DFT results

GGA-PBEsol gives SnCdSeTe [R3m] a heat of formation of -0.35 eV per atom.